Task: estimate the r2SCAN result for a Ga atom (bonded to 5 O at 1.83 to 1.98 Å) in amorphous InGaZnO4 of low density (5.53 g/cm³) (defect-free, quenched sample 5) (remark: such values missed their lab check; a learned potential made the glass).
Answer: ⁷¹Ga quadrupolar coupling constant C_Q -7.0 MHz and EFG asymmetry parameter η 0.44